Simulation summary

1. [TeCl3(OH)(H2O)]⁰(aq), spin singlet, distorted square-pyramidal coordination: B3LYP-D4/C-PCM with no outer waters highest harmonic frequency 3796 cm^-1